Computed values

SOGGA predicts that KLu2FeO6 in R-3, no. 148 has a largest spin moment on one atom of 2.323 μB.
DFT-r2SCAN gives VHfTaO6 in P42nm, no. 102 (remark: doubtful) a largest spin moment on one atom of 1.641 μB.
DFT-r2SCAN gives Li2CrOBr5 in Cm, no. 8 a largest spin moment on one atom of 0.935 μB.
PBEsol+U gives AgCr2BiBr8 in I422, no. 97 (remark: not the ground state) a largest spin moment on one atom of 4.080 μB.
r2SCANh gives CaMgVI6 in P312, no. 149 (+1% biaxial strain in the (0001) plane) a largest spin moment on one atom of 2.679 μB.
vdW-DF-cx+U predicts that MnIn2S2Se2 in P1, no. 1 has a largest spin moment on one atom of 4.550 μB.
DFT-PBEsol predicts that MoHgInF6 in P312, no. 149 (remark: doubtful: two programs disagree under PBEsol) has a largest spin moment on one atom of 0.626 μB.
r2SCAN+rVV10 gives Rb2CuBr3Cl in Amm2, no. 38 (on the lattice of Rb2AgBr3Cl) a largest spin moment on one atom of 0.498 μB.